Simulation summary

compound & symmetry & system & theory & result \\
\hline
monoclinic ordered In$_{0.25}$Ga$_{0.5}$Al$_{0.25}$P & Pm, monoclinic & -2% uniaxial strain along [001] & HSE06@PBE & calculated smallest direct gap 1.944 eV \\
monoclinic Fe$_{5}$Ni & C2/m, monoclinic & - & PBEsol & density of states within about 0.2 eV of the Fermi level 1.072 states/eV per atom; spin polarisation near the Fermi level -32.78 %; largest spin moment on one atom 2.477 μB \\